With rev-vdW-DF2, we obtain for Pd3AlPb2Br2 (space group Imm2) (at 3 GPa) a distance from bromine to the furthest atom in its first coordination sphere of 2.868 angstrom and a ΔV/V of -8.211 %.